Calculated properties

- NaLaO2 [I41/amd], (110) surface, 8.5 Å film: GGA-PBE surface energy 1.15 J/m²